Computed values

LDA gives half-Heusler NaZnSb in F-43m a vL (polycrystal) of 4.075 km s⁻¹, a transverse elastic wave velocity in the polycrystal of 2.384 km s⁻¹ and a Debye characteristic temperature from elastic data of 281.3 K.
PBEsol predicts that YAlB in Cmcm has a vL (polycrystal) of 6.335 km s⁻¹, a transverse elastic wave velocity in the polycrystal of 3.749 km s⁻¹ and a Debye characteristic temperature from elastic data of 480.2 K.
HSE06 predicts that W2V3MoCr2 in I4mm has a vL (polycrystal) of 5.861 km s⁻¹, a transverse elastic wave velocity in the polycrystal of 2.761 km s⁻¹ and a Debye characteristic temperature from elastic data of 388.2 K.
PBEsol gives Ti6Ga2BC in Fm-3m a vL (polycrystal) of 7.496 km s⁻¹, a transverse elastic wave velocity in the polycrystal of 4.492 km s⁻¹ and a Debye characteristic temperature from elastic data of 608.1 K.
EAM (force field) gives MgZrNi4 in F-43m a vL (polycrystal) of 5.628 km s⁻¹, a transverse elastic wave velocity in the polycrystal of 2.875 km s⁻¹ and a Debye characteristic temperature from elastic data of 398.9 K.
BEEF-vdW predicts that Ti4Pd3PtGe4 in P-43m has a vL (polycrystal) of 4.951 km s⁻¹, a transverse elastic wave velocity in the polycrystal of 2.426 km s⁻¹ and a Debye characteristic temperature from elastic data of 310.0 K.
HSE06 gives Ti3Co2IrAl6 in Cmmm a vL (polycrystal) of 6.877 km s⁻¹, a transverse elastic wave velocity in the polycrystal of 4.072 km s⁻¹ and a Debye characteristic temperature from elastic data of 557.2 K.
optPBE-vdW gives SrMgIn2 in Fm-3m a vL (polycrystal) of 2.958 km s⁻¹, a transverse elastic wave velocity in the polycrystal of 1.348 km s⁻¹ and a Debye characteristic temperature from elastic data of 148.2 K.